## monoclinic ScCuZn11 in C2/m
r2SCAN results
DOS(EF): 0.24 per eV per atom

## rhombohedral TlSn(SO4)2 in R-3
r2SCAN results
magnetic moment per atom: 0.00 Bohr magnetons per atom

## monoclinic KPbB5O9 in P21/c
r2SCAN results
elastic stiffness constant C46: 5.2 GPa

## monoclinic C5H5AgO4 in C2/c
r2SCAN+rVV10 results
elastic stiffness constant C11: 21.9 GPa
elastic stiffness constant C12: 8.1 GPa
elastic stiffness constant C13: 9.8 GPa
elastic stiffness constant C22: 33.5 GPa
elastic stiffness constant C23: 6.0 GPa
elastic stiffness constant C33: 18.5 GPa

## tetragonal SrAl2Cl8 in I41/acd
r2SCAN+rVV10 results
density ρ: 2.18 g/cm^3

## orthorhombic BaIn3 in Cmcm
r2SCAN results
average volume of barium atoms by Bader partitioning: 29.1 Å3
average volume of indium atoms by Bader partitioning: 31.6 Å3

## hexagonal ScCd3 in P63/mmc
r2SCAN results
average net Bader charge per Sc atom: 1.44 e
average net Bader charge per Cd atom: -0.48 e

## tetragonal Sr4SbAsO in I4mm
HSE06 results
calculated energy band gap: 1.74 eV

## monoclinic GaAlS3 in C2/m
HSE06 results
calculated minimum direct band gap: 2.95 eV
calculated band gap with SOC: 2.91 eV

## monoclinic K2Y2PuS6 in C2/m
r2SCAN+rVV10 shifted to the HSE06 gap results
refractive index approximately perpendicular to (001) at a wavelength of 589 nm: 2.09
n (λ = 589 nm, E at 27° to a): 2.36
RI at 589 nm (vibration direction 27° from b): 2.49

## monoclinic Zr3Au2Zn4 in C2/m
r2SCAN results
average volume of zirconium atoms by Bader partitioning: 15.1 Å3
average volume of gold atoms by Bader partitioning: 23.9 Å3
average volume of zinc atoms by Bader partitioning: 15.8 Å3

## monoclinic LaCoAl in P21/c
r2SCAN results
magnetic moment per atom: 0.00 Bohr magnetons per atom